Simulation summary

| crystal | symmetry | case | functional | computed band-gap energy [eV] |
|---|---|---|---|---|
| orthorhombic ordered Sn0.5Ge0.5O2 | Cmmm | (010) surface, 9.8 Å thick film | WC | 0.85 |